| Compound | Space group | Functional | Result |
|---|---|---|---|
| orthorhombic RbBeRhSe3 | Cmcm | r2SCAN | mean Bader basin volume (Rb) 27.7 Å³; mean Bader basin volume (Be) 2.3 Å³; mean Bader basin volume (Rh) 15.7 Å³; mean Bader basin volume (Se) 31.3 Å³ |
| orthorhombic LaZn2Ga5 | Immm | r2SCAN | mean Bader basin volume (La) 24.0 Å³; mean Bader basin volume (Zn) 16.6 Å³; mean Bader basin volume (Ga) 19.0 Å³ |
| orthorhombic CsCo2PaO6 | Cmcm | r2SCAN+U | mean Bader basin volume (Cs) 38.7 Å³; mean Bader basin volume (Co) 10.8 Å³; mean Bader basin volume (Pa) 16.0 Å³; mean Bader basin volume (O) 17.1 Å³ |
| monoclinic Li5AmO5 | C2/m | r2SCAN | mean Bader basin volume (Li) 3.3 Å³; mean Bader basin volume (Am) 14.0 Å³; mean Bader basin volume (O) 17.4 Å³ |
| orthorhombic CaNbO2N | Pmc2_1 | r2SCAN | mean Bader basin volume (Ca) 11.7 Å³; mean Bader basin volume (Nb) 9.5 Å³; mean Bader basin volume (O) 13.2 Å³; mean Bader basin volume (N) 14.5 Å³ |
| triclinic RbNa2AgF8 | P-1 | r2SCAN | mean Bader basin volume (Rb) 25.6 Å³; mean Bader basin volume (Na) 8.7 Å³; mean Bader basin volume (Ag) 11.1 Å³; mean Bader basin volume (F) 16.0 Å³ |
| tetragonal Ti5Mo4Zn | P4/mmm | r2SCAN | mean Bader basin volume (Ti) 10.8 Å³; mean Bader basin volume (Mo) 21.1 Å³; mean Bader basin volume (Zn) 18.9 Å³ |
| YNi3Si2 | P63/mmc | r2SCAN | mean Bader basin volume (Y) 15.1 Å³; mean Bader basin volume (Ni) 13.3 Å³; mean Bader basin volume (Si) 15.1 Å³ |
| rhombohedral MgHfZr2 | R3m | r2SCAN | mean Bader basin volume (Mg) 12.1 Å³; mean Bader basin volume (Hf) 21.7 Å³; mean Bader basin volume (Zr) 29.2 Å³ |
| tetragonal IrCuZn2 | I4/mmm | r2SCAN | mean Bader basin volume (Ir) 19.3 Å³; mean Bader basin volume (Cu) 11.4 Å³; mean Bader basin volume (Zn) 10.8 Å³ |
| tetragonal ScRh4Ge6 | I-42m | r2SCAN | mean Bader basin volume (Sc) 11.9 Å³; mean Bader basin volume (Rh) 18.2 Å³; mean Bader basin volume (Ge) 17.2 Å³ |
| hexagonal Mg3Rh2AuIn3 | P-62m | r2SCAN | mean Bader basin volume (Mg) 6.0 Å³; mean Bader basin volume (Rh) 24.3 Å³; mean Bader basin volume (Au) 30.9 Å³; mean Bader basin volume (In) 21.7 Å³ |
| triclinic C14H15IO4S | P-1 | r2SCAN+rVV10 | mean Bader basin volume (C) 9.3 Å³; mean Bader basin volume (H) 6.4 Å³; mean Bader basin volume (O) 16.2 Å³; mean Bader basin volume (S) 17.0 Å³; mean Bader basin volume (I) 43.2 Å³ |
| Ti2FeGa2 | I41/amd | r2SCAN | mean Bader basin volume (Ti) 11.1 Å³; mean Bader basin volume (Fe) 16.0 Å³; mean Bader basin volume (Ga) 18.9 Å³ |
| K2ThSnTe4 | P2/m | r2SCAN+rVV10 | mean Bader basin volume (K) 22.7 Å³; mean Bader basin volume (Th) 24.5 Å³; mean Bader basin volume (Sn) 26.1 Å³; mean Bader basin volume (Te) 50.0 Å³ |
| Li13P4N10Cl3 | Fm-3m | r2SCAN | mean Bader basin volume (Li) 3.3 Å³; mean Bader basin volume (P) 3.5 Å³; mean Bader basin volume (N) 17.8 Å³; mean Bader basin volume (Cl) 32.3 Å³ |